Computed values

DFT (PBEsol) predicts that a KNaZnO2(010) slab (C2/c) (9.6 Å film) has a CBM depth below vacuum of 1.2 eV.
DFT (PBEsol) gives F substituting for O (3-fold site) in Na2CoSnO4 (P2/m) (1 in 16) a calculated gap between the highest occupied and lowest unoccupied levels of 0.000 eV.
r2SCAN meta-GGA predicts that the (11-20) surface of BaBePH (P3m1) (6.0 Å film) has a CBM depth below vacuum of 2.3 eV.
HSE06 hybrid DFT gives an YbH2O2Cl(010) slab (P2_1/m) (3.5 Å film) (remark: doubtful) a CBM depth below vacuum of 7.0 eV.
HSEsol predicts that VMoC (P3m1) has a calculated energy gap of 0.0 eV. In experiments on VMoC (hexagonal), the band gap is 0 eV (a metal, no gap).
vdW-DF-cx gives Nb3Au (Pm-3n) an electronic density of states near the Fermi level (within about 0.4 eV) of 1.180 states/eV per atom.
DFT (PBEsol) predicts that Hf2ZrFe9 (R-3m) has a unit cell dimension a of 4.796 Å and a unit-cell parameter c of 23.42 Å.
HISS gives a MgZnO2(100) slab (P4/nmm) (7.5 Å film) (remark: doubtful: it includes the strain energy of another functional's geometry) a surface formation energy of 2.1 J/m².